DFT results

monoclinic BaO₆Sr₂Zn₃ (space group C2) by GGA-PBEsol => harmonic mean of the directional hole effective masses 1.856 m₀, Hill shear modulus 32.32 GPa, E_Hill 87.27 GPa, maximum zone-centre vibrational frequency of the computational cell 620.4 1/cm, ΔE_mix vs. P3121 BaZnO₂ and P3121 SrZnO₂ 0.607 meV/atom, VRH Poisson's ratio 0.350